- m-Hf₀.₅Zr₀.₅O₂ (010) slab in vacuum (P21/c, 6 cation layers), clean (2×1) slab, Hf planes alternating with Zr planes: r²SCAN+rVV10 (remark: not checked against measurements) surface stress along the cell's 10.21 Å edge (positive if tensile) 0.86 N/m, surface stress perpendicular to the cell's 10.21 Å edge (positive if tensile) 4.86 N/m, magnitude of the shear surface stress along the cell's 10.21 Å edge 0.38 N/m